BaSr3O8 (space group #71)
functional: RPA@r²SCAN
formation energy per atom: -2.1 eV/atom

Cd3Mg3S5Te (space group #156)
functional: BEEF-vdW
formation energy per atom: -1.0 eV/atom

NbTi3Si2Ge2 (space group #6)
functional: rMS-RPBEl
remark: doubtful: it includes the strain energy of another functional's geometry
formation energy per atom: -0.6 eV/atom

CuSn2 (space group Fm-3m)
functional: HSE06
remark: doubtful: it includes the strain energy of another functional's geometry
formation energy per atom: 0.1 eV/atom

Ta2Ni2Sn (space group Cmmm)
functional: LDA
formation energy per atom: -0.2 eV/atom

CaGeF6 (space group R-3m)
functional: r²SCAN
formation energy per atom: -3.2 eV/atom

HfZrTiS6 (space group #146)
functional: HSE06+D3(BJ)
formation energy per atom: -1.8 eV/atom

RbK2LaBr6 (space group #146)
functional: WC
formation energy per atom: -2.1 eV/atom

WMoIrPt (space group #47)
functional: PBEsol
formation energy per atom: -0.3 eV/atom

Rb2NaAgTiSe4 (space group C222)
functional: rMS-RPBEl
formation energy per atom: -1.1 eV/atom

Ca4Zn4SiGe3 (space group #44)
functional: PBEsol
formation energy per atom: -0.5 eV/atom

WMoN (space group #10)
functional: PBEsol
formation energy per atom: -0.3 eV/atom

MgTiCuZn (space group #216)
functional: RPA@r²SCAN
formation energy per atom: -0.1 eV/atom

InGa4AlNSb5 (space group #8)
functional: PBEsol
formation energy per atom: 0.0 eV/atom

ScLa2 (space group C2/c)
functional: SevenNet-l3i5 (machine-learned potential)
formation energy per atom: 0.0 eV/atom

W3MoSe2Te6 (space group #156)
functional: SCAN+rVV10
formation energy per atom: -0.2 eV/atom

Ca3AlO (space group Pm-3m)
functional: r²SCAN
formation energy per atom: -1.4 eV/atom

D019 Ti3In
functional: PBEsol
formation energy per atom: -0.2 eV/atom

InSnBi (space group #216)
functional: HSE06
formation energy per atom: 0.1 eV/atom

TaNb3V6Al2 (space group #160)
functional: BEEF-vdW
formation energy per atom: -0.1 eV/atom

GaAl4As5 (space group #8)
functional: PBEsol
formation energy per atom: -0.4 eV/atom

Nb4Mo3Pt (space group Pmmm)
functional: HSE06
formation energy per atom: -0.3 eV/atom

Ba2Cd3Ge (space group #166)
functional: r²SCAN
formation energy per atom: -0.4 eV/atom

MgCd4SeTe4 (space group #160)
functional: PET-OMAD-S+D3(BJ) (machine-learned potential)
formation energy per atom: -0.4 eV/atom